Computed values

TaMo3 (P4/nmm), (001) surface, 12.7 Å film | PET-OMAD-S (machine-learned potential) | surface energy γ 3.86 J/m²
Sc3Y4 (101) (I4/mmm), 3.4 Å slab | DFT (r2SCAN) (remark: doubtful: it includes the strain energy of another functional's geometry) | surface energy γ 1.19 J/m²
Zn2CuRh3 (010) (Cmmm), 18.9 Å slab | DFT-PBEsol | surface energy γ 1.98 J/m²
Ti3C (Immm), (010) surface, 12.5 Å film | PET-OMat-S (machine-learned potential) | surface energy γ 1.71 J/m²
RuCaAsF (100) (P4/nmm), 12.1 Å slab | PET-MAD-S 1.6 (machine-learned potential) | surface energy γ 1.35 J/m²
SnIn2TeO8 (100) (Cmmm), 10.0 Å slab | DFT-PBEsol | surface energy γ 1.93 J/m²
ScZnIn2 (Cmcm), (001) surface, 7.4 Å film | DFT (r2SCAN) | surface energy γ 0.81 J/m²
InPdPtY (110) (F-43m), 4.7 Å slab | r2SCAN+SOC | surface energy γ 1.02 J/m²
Al3NbTi2 (11-20) (P-3m1), 9.0 Å slab | DFT (r2SCAN) (remark: doubtful: it includes the strain energy of another functional's geometry) | surface energy γ 1.74 J/m²
K4CsH5 (100) (C2/m), 11.7 Å slab | r2SCAN+SOC | surface energy γ 0.32 J/m²
SrCaAg3 (Cmcm), (010) surface, 13.9 Å film | hybrid DFT (HSE06) (remark: doubtful: it includes the strain energy of another functional's geometry) | surface energy γ 0.51 J/m²
ScYMg (100) (P4/nmm), 8.4 Å slab | PET-MAD-S 1.6 (machine-learned potential) | surface energy γ 1.12 J/m²